According to PW91, the rock-salt TiN(001) surface (19.1 Å thick film) (remark: doubtful: it includes the strain energy of another functional's geometry) has a surface energy of 1.27 J/m².
According to AM05, ZnSiPAs in Cc (remark: doubtful: it includes the strain energy of another functional's geometry) has an energy of formation of -0.19 eV per atom.
At the PET-OMat-S (machine-learned potential) level, a Cl_S center (site 1 of 3) in ordered PtS0.75Se1.25 in P3m1 (substitution level 1/9) (remark: doubtful: it includes the strain energy of another functional's geometry) shows a substitution energy of 0.26 eV.
According to LDA, the NiAuCu2In2(11-20) surface in P3m1 (6.6 Å thick film) has a density of states within about 0.2 eV of the Fermi level of 0.396 states/eV per atom.
According to r2SCAN, the hexagonal Laves phase YOs2(10-10) surface (4.5 Å thick film) has a density of states within about 0.2 eV of the Fermi level of 1.269 states/eV per atom.
At the rev-vdW-DF2 level, the (001) surface of IrSn4 in Ccce (12.6 Å film) (remark: doubtful: it includes the strain energy of another functional's geometry) shows a surface energy of 0.99 J/m².
According to r2SCAN, CaFe2PAs in I4mm has a density of states within about 0.2 eV of the Fermi level of 0.435 states/eV per atom.
According to LAK, the (100) surface of B3NP2 in Imm2 (6.0 Å film) has an ionization potential of 5.88 eV.